Computed values

Formula  Space group  Case  Method  Remark  Result
aluminum nitride (AlN)  -  pair made of substitutional beryllium on the aluminum site and substitutional zinc on the aluminum site, charge -1, spin 1/2, about Cs symmetry, nucleus: N with 1 Be at 1.81 Å, 2 Al at 1.90 Å and 1 Zn at 2.24 Å, with the most spin  HSE06  -  isotropic part of the nitrogen-14 hyperfine tensor 17.6 MHz; ¹⁴N anisotropic hyperfine constant b (A∥ = a + 2b) 30.8 MHz; quadrupolar coupling constant CQ for nitrogen-14 5.76 MHz; EFG asymmetry parameter η 0.02; Voronoi spin population of the atom 0.654 electrons; PAW-sphere s spin population of the atom 0.015 electrons
β-Si3N4  -  substitutional mercury on the silicon site, charge -3, spin 1/2, about Cs symmetry, nucleus: N with 3 Si at 1.74 to 1.75 Å, 3.33 Å from the atom with the most spin, mean of 2 alike  r2SCAN on HSE06 geometries  this charge is never the stable one; in a test radical the isotropic part was over 25% off the all-electron value  isotropic part of the nitrogen-14 hyperfine tensor 3.96 MHz; ¹⁴N anisotropic hyperfine constant b (A∥ = a + 2b) 1.04 MHz
BN  F-43m  C on B's site next to O on N's site, charge -1, spin 1/2, about Cs symmetry, nucleus: N with 4 B at 1.54 to 1.59 Å, 2.42 Å from the atom with the most spin  HSE06  -  isotropic part of the nitrogen-14 hyperfine tensor 5.84 MHz; ¹⁴N anisotropic hyperfine constant b (A∥ = a + 2b) 0.86 MHz; quadrupolar coupling constant CQ for nitrogen-14 -0.55 MHz; EFG asymmetry parameter η 0.77; Voronoi spin population of the atom 0.016 electrons; PAW-sphere s spin population of the atom 0.002 electrons
wurtzite GaN  P63mc  Mg on Ga's site next to P on N's site, charge 0, spin 1/2, about C3v symmetry, nucleus: N with 3 Ga at 1.91 to 1.93 Å and 1 Mg at 1.99 Å, 3.28 Å from the atom with the most spin, mean of 3 alike  DD-PBE0 on HSE06 geometries  -  isotropic part of the nitrogen-14 hyperfine tensor 5.52 MHz; ¹⁴N anisotropic hyperfine constant b (A∥ = a + 2b) 3.40 MHz; quadrupolar coupling constant CQ for nitrogen-14 -1.84 MHz; Voronoi spin population of the atom 0.064 electrons